Calculated properties

r2SCAN ΔSCF on r2SCAN+rVV10 geometries run on amorphous SiO2 with 4.1 OH groups/nm², C atom (in a molecule with no bond to the surface; bonded to 3 H and O) of intact adsorbed SiMe3(OMe), coverage 0.69 per nm² (remark: its lab check passed, but had no case like this; one small patch, and a learned potential made the glass; the surface is metastable, as it has a lower form) finished: C 1s binding energy (referenced to the vacuum level of the adsorbate-free surface, calibrated to one measured line) = 291.74 eV
r2SCAN ΔSCF on r2SCAN+rVV10 geometries run on bare Mo(110) slab, C atom (in C5H15N2Si; bonded to 3 H and N; C-N 1.45 Å; one of 2 alike) of reacted SiMe2(NMe2)2 (split into C5H15N2Si (on Mo) and CH3 (on Mo)), coverage 0.89 per nm² (remark: its lab check passed, but had no case like this; other products may be lower) finished: C 1s binding energy (referenced to the Fermi level, calibrated to one measured line) = 285.50 eV
PBEsol ΔSCF on r2SCAN+rVV10 geometries run on bare Ru(0001), C atom (in C12H13Ru; bonded to 2 C and Ru, and to Ru of the surface) of reacted (benzene)(1,3-cyclohexadiene)ruthenium (split into C12H13Ru (on Ru) and H (on Ru)), coverage 0.99 per nm² (remark: its lab check passed, but had no case like this; other products may be lower) finished: C 1s binding energy (referenced to the Fermi level, calibrated to one measured line) = 284.26 eV